r²SCAN gives Ti on B's site in cubic BAs (space group F-43m) (in its lowest form at each charge) (remark: not checked against measurements) a (0/1−) CTL above the VBM of 1.04 eV, a pressure derivative of the (0/-1) level position above the valence-band maximum of -2 meV/GPa and a ∂(E_CBM − ε(0/-1))/∂P of -5 meV/GPa.
DD-RSH-CAM predicts that a Ta interstitial in cubic ordered Ga0.25Al0.75P (space group P-43m, cubic) (atomically ordered alloy) (remark: a lower state may be missing; spin-orbit coupling matters here, and is left out; less sure for a partly filled d or f shell; this method missed its lab check) has a (2+/1+) CTL above the VBM of 1.21 eV, a (2+/1+) CTL below the CBM of 1.25 eV, a (1+/0) CTL above the VBM of 1.89 eV and a (1+/0) CTL below the CBM of 0.57 eV.
HISS predicts that a defect pair of a Pt substitutional and a Li interstitial in elemental silicon-I (μ_tot(q = 0) = 1 μB, μ_tot(q = -1) = 2 μB) (remark: the spin is unsure; this method missed its lab check) has a (0/1−) CTL above the VBM of 1.06 eV and a (0/1−) CTL below the CBM of 0.36 eV.
HSE06 predicts that Ir on the Zn site in tetragonal ordered Mg0.5Zn0.5Se (space group P-4m2, tetragonal) (atomically ordered alloy) (remark: spin-orbit coupling matters here, and is left out; less sure for a partly filled d or f shell; the host's gap may be too narrow) has a (1+/0) CTL above the VBM of 0.97 eV, a (1+/0) CTL below the CBM of 1.97 eV, a (0/1−) CTL above the VBM of 2.41 eV and a (0/1−) CTL below the CBM of 0.53 eV.
HISS predicts that P on Si's site next to a vacancy of Si in alpha-quartz SiO2 (space group P3221) (net spin 1 μB at charge 0 and 0 μB at charge -1, in a metastable form at charge 0) (remark: this method missed its lab check) has a (0/1−) CTL above the VBM of 2.62 eV and a (0/1−) CTL below the CBM of 6.35 eV.
DD-r²SCAN gives a defect pair of Al on the Si site and P on the Si site in tetragonal hafnium(IV) silicate (HfSiO4) (space group I4_1/amd, tetragonal) (most stable configuration of each charge state) (remark: not checked against measurements) a (1+/0) CTL above the VBM of 1.20 eV, a pressure derivative of the (+1/0) level position above the valence-band maximum of -5 meV/GPa and a ∂(E_CBM − ε(+1/0))/∂P of 29 meV/GPa.
HSE06 gives Rh on the B site in zinc-blende boron monophosphide (space group F-43m, cubic) (remark: less sure for a partly filled d or f shell; not converged with the cell's size) a (1+/0) CTL above the VBM of 0.81 eV, a (1+/0) CTL below the CBM of 1.15 eV, a (0/1−) CTL above the VBM of 1.78 eV and a (0/1−) CTL below the CBM of 0.18 eV.
dielectric-dependent range-separated hybrid r²SCAN gives Ir substituting for Pt in free-standing monolayer 1T-PtSe2 (remark: a charge is only barely stable; such values missed their lab check) a (1+/0) CTL above the VBM of 0.14 eV, a (1+/0) CTL below the CBM of 2.34 eV and a Fermi-level position of the +1/0 charge-state transition, with the vacuum level as zero of -6.30 eV.
DD-PBE0 on r²SCAN geometries gives an extra Cr atom in hydrogenated amorphous silicon carbonitride (SiCN:H) with 39% H (mean over cells' lowest sites) (remark: not checked against measurements; the glass is a bond-switching model; inside a band) a (3+/2+) CTL above the VBM of -0.13 eV.
r²SCAN+rVV10 with HSE06 band edges predicts that a Mn interstitial in cristobalite-like germanium(IV) selenide (space group I-42d, tetragonal) (remark: a lower state may be missing; less sure for a partly filled d or f shell) has a (2+/0) CTL above the VBM of 1.30 eV, a (2+/0) CTL below the CBM of 1.07 eV, a (0/2−) CTL above the VBM of 1.95 eV and a (0/2−) CTL below the CBM of 0.43 eV.
r²SCAN gives W on Al's site in wurtzite AlN (space group P63mc) (net spin 0 μB at charge +3 and 1 μB at charge +2) (remark: this method missed its lab check) a (3+/2+) CTL above the VBM of 1.18 eV and a (3+/2+) CTL below the CBM of 3.72 eV.
r²SCAN with HSE06 band edges gives Rh on the Zr site in ordered Hf0.5Zr0.5O2 (space group P2_1, monoclinic) (atomically ordered alloy) (remark: not converged with the cell's size; less sure for a partly filled d or f shell; a charge may not be stable; the carriers may be the host's own; the host's gap may be too narrow) a (3+/2+) CTL above the VBM of 0.10 eV and a (3+/2+) CTL below the CBM of 5.61 eV.
DD-r²SCAN predicts that N on C's site next to O on C's site in 4H-SiC (space group P63mc) (on the hexagonal site of C and the quasi-cubic site of C, net spin 1 μB at charge 0 and 0 μB at charge -1, in a metastable form at charge -1) (remark: one charge is never the lowest (negative U)) has a (0/1−) CTL above the VBM of 3.28 eV and a (0/1−) CTL below the CBM of 0.22 eV.
DD-r²SCAN predicts that Fe on the Sn site in rutile tin(IV) oxide (μ_tot(q = 0) = 4 μB, μ_tot(q = -1) = 5 μB) has a (0/1−) CTL above the VBM of 1.14 eV and a (0/1−) CTL below the CBM of 2.85 eV.
r²SCAN gives vanadium on the La site in A-lanthanum sesquioxide (overall spin moment 3 μB when the defect charge is -1, 4 μB when it is -2, metastable arrangement when it is -2) (remark: the host itself traps this carrier about as well; this method missed its lab check) a (1−/2−) CTL above the VBM of 4.12 eV and a (1−/2−) CTL below the CBM of 0.10 eV.
DD-PBE0 on r²SCAN geometries predicts that Ni interstitial in a-InGaZnO4 (mean over the most stable site of each cell) (remark: not checked against measurements; a learned potential made the glass) has a (3+/2+) CTL above the VBM of 1.03 eV.
r²SCAN gives a Ta interstitial in wurtzite gallium mononitride (overall spin moment 1 μB when the defect charge is +2, 0 μB when it is +1, metastable arrangement when it is +1) (remark: the same atoms are lower as another defect; one charge would lose its carrier to a band; this method missed its lab check) a (2+/1+) CTL above the VBM of 2.57 eV and a (2+/1+) CTL below the CBM of -0.21 eV.
HSE06 gives N on As's site next to a vacancy of As in zinc-blende GaAs (space group F-43m) (net spin 1 μB at charge 0 and 0 μB at charge -1, in a metastable form at charge 0) (remark: one charge is never the lowest (negative U)) a (0/1−) CTL above the VBM of 0.68 eV and a (0/1−) CTL below the CBM of 0.67 eV.
dielectric-dependent range-separated hybrid r²SCAN gives the cross-layer Se_SV_S complex in suspended monolayer 2H-MoS2 (remark: such values missed their lab check) a (1+/0) CTL above the VBM of 0.15 eV, a (1+/0) CTL below the CBM of 2.60 eV, a Fermi-level position of the +1/0 charge-state transition, with the vacuum level as zero of -6.51 eV, a (0/1−) CTL above the VBM of 2.06 eV, a (0/1−) CTL below the CBM of 0.70 eV and a Fermi-level position of the 0/-1 charge-state transition, with the vacuum level as zero of -4.60 eV.
r²SCAN with HSE06 band edges + a polaron self-interaction correction gives Li on Y's site in YAG (Y3Al5O12) (space group Ia-3d) (remark: the host's gap may be too narrow) a (1−/2−) CTL above the VBM of 2.23 eV and a (1−/2−) CTL below the CBM of 4.02 eV.
r²SCAN gives Mg on the Ge site in alpha-quartz germanium(IV) oxide (spin moment 4 μB at q = +2, 3 μB at q = +1, metastable structure at q = +2 and +1) (remark: the same atoms are lower as another defect; one charge would lose its carrier to a band; this method missed its lab check) a (2+/1+) CTL above the VBM of -0.40 eV and a (2+/1+) CTL below the CBM of 4.62 eV.
DD-r²SCAN gives Cd on the Zr site in monoclinic zirconium(IV) oxide (μ_tot(q = -1) = 1 μB, μ_tot(q = -2) = 0 μB) (remark: one charge is never the lowest (negative U)) a (1−/2−) CTL above the VBM of 1.46 eV and a (1−/2−) CTL below the CBM of 4.55 eV.
HSE06 predicts that a defect pair of Ba on the Hf site and W on the Hf site in baddeleyite-type hafnium(IV) oxide (most stable configuration of each charge state) (remark: its two charges lie on unlike sites or axes; not checked against measurements) has a (1−/2−) CTL above the VBM of 4.03 eV, a pressure derivative of the (-1/-2) level position above the valence-band maximum of -6 meV/GPa and a ∂(E_CBM − ε(-1/-2))/∂P of 6 meV/GPa.
r²SCAN+rVV10 gives Sc substituting for Hf in free-standing monolayer 1T-HfS2 (remark: a shallow level, mostly set by the cell's size; depends on the cell's size; such values missed their lab check) a (0/1−) CTL above the VBM of 0.22 eV, a (0/1−) CTL below the CBM of 1.40 eV and a Fermi-level position of the 0/-1 charge-state transition, with the vacuum level as zero of -6.49 eV.